Q: What does LAK on r2SCAN geometries give for an O atom (bonded to 2 In and 2 Zn; 3.85 Å from the defect) at an O vacancy (charge +2; the missing O was bonded to 3 In and 1 Zn; nearest metals In at 2.0 Å, Zn at 2.3 Å, In at 2.4 Å, In at 2.7 Å and In at 3.5 Å) in amorphous In-Zn oxide (In:Zn = 1:3) (remark: such values missed their lab check; a learned potential made the glass; includes a lasting rearrangement of the glass)?
A: The ¹⁷O QCC (C_Q) is 1.53 MHz.